First-principles data

Calculations on the point defect N_O (site 1 of 3) in HfGe3O8 (space group Cmmm) (N doping level: 6.25%) with GGA-PBE yield a total spin magnetic moment of the cell of 1 μB and a maximum spin magnetic moment on a single atom of 0.330 μB.
Calculations on Cu substituting for Ca (site 3 of 3) in rhombohedral Ca3SiO5 (space group R3m) (1 in 9) with AM05 yield a total spin magnetic moment of the cell of 1 μB and a maximum spin magnetic moment on a single atom of 0.485 μB.